Calculated properties

Task: estimate the HSE06 hybrid DFT result for substitutional cadmium in diamond-cubic Ge [Fd$\bar{3}$m] (at the measured lattice, charge -1, spin 1/2, about Cs symmetry, nucleus: Ge with 3 Ge at 2.41 to 2.45 Å and 1 Cd at 2.52 Å, 4.12 Å from the atom with the most spin, mean of 2 alike) (remark: probably depends on the cell's size; sensitive to the k-mesh; the isotropic part lacks core polarization).
Answer: isotropic ⁷³Ge hyperfine constant -5.66 MHz and b(⁷³Ge) (hyperfine tensor with A∥ = a + 2b) -2.44 MHz